DFT results

r2SCAN+rVV10 run on Rb4RhGeCl12 [P4/mmm] finished: ΔHf = -1.62 eV/atom
r²SCAN run on calcium silver germanide Ca2Ag2Ge [No. 15] finished: ΔHf = -0.42 eV/atom
r²SCAN run on intermetallic CuAgZn [No. 129] finished: ΔHf = -0.05 eV/atom
r²SCAN run on francium rhodium fluoride FrRhF6 [No. 148] finished: ΔHf = -2.07 eV/atom
r²SCAN run on La4SnGeN [No. 63] finished: ΔHf = -1.04 eV/atom
r²SCAN run on intermetallic Ca3Sn2 [No. 96] finished: ΔHf = -0.73 eV/atom
r2SCAN+rVV10 run on Hg6As2ICl2 [P-1] finished: ΔHf = -0.25 eV/atom
r²SCAN run on scandium tin fluoride ScSnF5 [No. 15] finished: ΔHf = -3.43 eV/atom
r2SCAN+rVV10 run on LaSbS2Br2 [No. 14] finished: ΔHf = -1.53 eV/atom
r²SCAN run on intermetallic WRuPd [No. 63] finished: ΔHf = 0.00 eV/atom
r2SCAN+U run on Cr4Zr3NbF24 [Pm] finished: ΔHf = -3.40 eV/atom
r²SCAN run on La8CoRuRh2 [P2/m] finished: ΔHf = -0.36 eV/atom
r2SCAN+rVV10 run on C12H8FeN10 [No. 12] finished: ΔHf = 0.16 eV/atom
r2SCAN+rVV10 run on Ba3Ge2As4 [No. 15] finished: ΔHf = -0.96 eV/atom
r²SCAN run on lanthanum palladium antimonide La3Pd4Sb4 [No. 71] finished: ΔHf = -1.09 eV/atom
r²SCAN run on scandium osmium oxide Sc6OsO12 [No. 148] finished: ΔHf = -3.27 eV/atom
r²SCAN run on MnPd3Al4 [P4/mmm] finished: ΔHf = -0.73 eV/atom
r²SCAN run on Sc3MgCo2 [P4/mmm] finished: ΔHf = -0.26 eV/atom
r²SCAN run on Cs2Sn2Ge2O7 [P-3m1] finished: ΔHf = -1.81 eV/atom
r²SCAN run on Ce5Ge3C [No. 6] finished: ΔHf = -0.72 eV/atom
r²SCAN run on calcium gadolinium oxide CaGd2O4 [No. 63] finished: ΔHf = -3.49 eV/atom
r2SCAN+rVV10 run on C30H36Cl4Mn2N6 [No. 2] finished: ΔHf = -0.18 eV/atom
r²SCAN run on palladium zinc sulfide Pd8Zn2S [No. 71] finished: ΔHf = -0.31 eV/atom
r2SCAN+rVV10 run on barium silver aluminum telluride BaAg2AlTe4 [No. 121] finished: ΔHf = -0.72 eV/atom
r²SCAN run on intermetallic MgCu2Ga4 [No. 12] finished: ΔHf = -0.02 eV/atom
r²SCAN run on intermetallic Mg4NbRh5 [No. 123] finished: ΔHf = -0.52 eV/atom
r²SCAN run on Sc2InAl5 [Amm2] finished: ΔHf = -0.37 eV/atom
r²SCAN run on ordered Hf0.25Ti0.75Mn [No. 123] finished: ΔHf = -0.08 eV/atom
r²SCAN run on intermetallic CaYAl6 [No. 25] finished: ΔHf = -0.31 eV/atom
r2SCAN+rVV10 run on KPbBr3 (potassium lead tribromide) [No. 63] finished: ΔHf = -1.43 eV/atom
r²SCAN run on Zr3C2N [No. 139] finished: ΔHf = -1.36 eV/atom
r²SCAN run on Cm2PoO2 [I4/mmm] finished: ΔHf = -2.95 eV/atom